wurtzite GaN (P63mc), F on N's site next to Sn on Ga's site, in its lowest form at each charge by r²SCAN (remark: not checked against measurements) → relaxation volume (charge +1, Fermi level at the valence band top) 11.5 Å³, relaxation volume (charge +1, Fermi level at the conduction band bottom) 17.2 Å³, slope of the formation energy with tensile biaxial strain in the (001) plane (charge +1, Fermi level at the valence band top) -251 meV/%, slope of the formation energy with tensile strain under uniaxial stress along [100] (charge +1, Fermi level at the valence band top, minimum over orientations) -95 meV/%, slope of the formation energy with tensile strain under uniaxial stress along [100] (charge +1, Fermi level at the valence band top, maximum over orientations) -65 meV/%
SiH3(NiPr2) adsorption on isolated single-layer h-BN without a substrate, non-dissociative adsorption, θ = 0.74 nm⁻² by RPBE-D3//r2SCAN+rVV10 (remark: not checked against measurements) → adsorption energy (negative if bound) -0.51 eV
alpha-Al2O3 (R-3c), Ca on Al's site next to interstitial Cu, charge +1, spin 1/2, about C1 symmetry, nucleus: Cu with 6 O at 1.86 to 2.03 Å and 2 Al at 2.23 to 2.27 Å, part of the defect and with the most spin by PBEsol on HSE06 geometries (remark: not checked against measurements) → quadrupole coupling eQVzz/h of ⁶³Cu -89.0 MHz
reaction Hf(cyclo[C(CH2)CHCHCHCH])* → Hf* + cyclo[C(CH2)CHCHCHCH]* on Hf/N-terminated HfN(100) by harmonic transition-state theory on r2SCAN+rVV10//rev-vdW-DF2 (remark: the same calculation in rev-vdW-DF2 missed its lab check on barriers; DFT didn't follow the whole path) → log10 of the forward rate constant in s⁻¹ (200 °C) -3.8, log10 of the forward rate constant in s⁻¹ (300 °C) -0.9, log10 of the forward rate constant in s⁻¹ (400 °C) 1.2, log10 of the backward rate constant in s⁻¹ (300 °C, per site at unit coverages) 7.0
HCHO* → HCO* + H* on Rh(111) precovered with 11.9 F/nm², supercell area of 1.01 nm² by optB88-vdW//rev-vdW-DF2 (remark: the same calculation in rev-vdW-DF2 missed its lab check on clean surfaces' barriers; an adsorbed state may be short-lived; the barrier may be too high, as the path starts above the reactants' lowest state; only an estimate, as no saddle converged) → reverse activation barrier from the separately adsorbed products 0.28 eV
(0001) surface of AlN with three fluorine atoms for every four outermost aluminum atoms, surface Al atom (bonded to 3 N, and to S of the adsorbate; 1.7 Å below the adsorbate-free surface's top heavy atom) beside intact adsorbed H2S, 1.00 nm⁻² coverage by r2SCAN ΔSCF on r2SCAN+rVV10 geometries (remark: its lab check passed, but had no case like this; the slab has an unscreened polarization field; the slab's own field lowers the top's lines by roughly 0.55 eV against the substrate's; its calibration, in a metal, may not carry over; a bond of the surface opens) → core-level Al 2p3/2 binding energy (from the vacuum level of the adsorbate-free surface, calibrated to one measured line) 80.19 eV
TaP (tantalum monophosphide) (I41md), substrate-free layer, 1.14 nm thick, parallel to the (001) plane, 8-atomic-layer asymmetric slab, ordered H adsorption on the Ta-terminated top side at 9 × 10¹⁴ atoms/cm², 300 K, conduction along the high-conductance in-plane <100> axis by PBEsol + non-self-consistent spin-orbit coupling on rescaled r2SCAN geometries (remark: not checked against measurements) → ballistic conductance per width 6.65 G₀/nm, ballistic conductance per cross-sectional area 0.455 ×10¹⁵ S/m², ratio to the bulk's ballistic conductance per area 12.7, ratio to the bulk's conductivity (at the same constant relaxation time) 10.9
interstitial H near the SiO2/Si0.75Ge0.25(110) interface, with Si0.75Ge0.25 strained to match Si, d = 0.2 Å from interface 1 into Si0.75Ge0.25, q = +1: 1 Si neighbours, q = -1: 1 Si neighbours by HSE06 (remark: one site in one model; shallow levels aren't counted; its rebonding leaves an atom further out short of a bond; its depth differs with its charge) → stable charge with the Fermi level at the VBM of Si0.75Ge0.25 1 e, stable charge with the Fermi level at the CBM of Si0.75Ge0.25 -1 e
O vacancy with 2 H atoms added near the interface between Al2O3 and GaN(0001), depth 4.8 Å in a-Al2O3 from interface 1 with the Ga face (0001) of GaN by HSE06 (remark: one site in one model; a metastable level; the passivant doesn't stay bonded at the defect; a nearby site is lower; a lower state of another sort isn't counted; this method missed its lab check) → transition level above valence band of GaN (+4/+3) 2.15 eV
free-standing HfO2 slab (parent phase: tetragonal P42/nmc, orientation: (101), cation layers: 6), indexed on a 3.6 × 3.6 × 5.2 Å cell, with 2 H2O taken up on each face, doped with 1 Si for Hf per 45 Å² cell, dopants in the second cation layer at the face with the lower vacuum level before doping by LDA on r2SCAN+rVV10 geometries (remark: the same calculation in r2SCAN+rVV10 missed its lab check) → segregation energy from the film's middle (negative if favorable) -0.175 eV per Si
SiHCl3* dissociating to SiHCl2* and Cl* on δ-Ni2Si(100) (b < a < c), Ni-terminated and precovered with 22.9 Ni/nm², supercell area of 1.05 nm² by harmonic transition-state theory on optB88-vdW//rev-vdW-DF2 (remark: the same calculation in rev-vdW-DF2 missed its lab check on clean surfaces' barriers; the saddle is mainly another motion than the bond's breaking) → log10 of the backward rate constant in s⁻¹ (300 °C, per site at unit coverages) -7.9, log10 of the reaction probability per collision from the gas (300 °C) 0.0
amorphous InGaZnO4 with 6.9 OH/nm², band of the rock of CH3 bonded to C (mixed with the skeletal bend at Al bonded to C and three O; the 4th highest in wavenumber of 4 such; one mode per cell) at the reacting site before the step O-AlMe(OiPr)* + H2O → O-Al(OH)(OiPr)* + CH4 (earlier: AlMe2(OiPr) monomer binds at O-H and loses Me as CH4), 1.2 nm² surface cell by r2SCAN+rVV10 (remark: such values missed their lab check in r2SCAN+rVV10; one small patch, and a learned potential made the glass) → harmonic wavenumber 458 cm-1, harmonic wavenumber with D in place of H 412 cm-1
a single Ag adatom on bare GaAs(110) by rev-vdW-DF2 (remark: the same calculation in r2SCAN+rVV10 missed its lab check on barriers) → hopping diffusion barrier in the easiest direction 0.159 eV, hopping diffusion barrier in the second easiest direction 0.781 eV
β-Ga2O3 (C2/m) with V on 4.17% of the Ga sites (1.6×10²¹ cm⁻³), periodic array of neutral dopants, site beside 6 O, at the undoped r2SCAN lattice, site symmetry m, no spin-orbit coupling by r²SCAN (remark: not checked against measurements) → band velocity relative to the undoped band's (corrected for the array's band folding, conduction band, at the level that one electron per dopant would reach) 0.97, spectral weight kept by the unfolded band (conduction band, at the level that one electron per dopant would reach) 96 %, share of the band on V (conduction band, at the level that one electron per dopant would reach) 1.3 %, share of the band on the replaced atom before doping (conduction band, at the level that one electron per dopant would reach) 2.0 %
bare (100) surface of TiN, ordered monolayer of the phosphonic acid C7H9O3P (R-PO(OH)2 → RPO3H* + ½ H2, R = benzyl) by r2SCAN+rVV10 on rev-vdW-DF2 geometries (remark: this kind of calculation missed its lab check) → packing density with the lowest energy per molecule (out of 3.2, 3.74 and 4.48) 3.74 molecules/nm²
layered hexagonal (held flat) AlN with Ca on 16.7% of the cation sites and Si on 16.7% of the cation sites, clamped to the wurtzite phase's (0001) plane at 0% biaxial strain, one quasi-random Al32Ca8Si8N48 cell by GGA-PBEsol (remark: not checked against measurements) → energy relative to the wurtzite film 438.7 meV per formula unit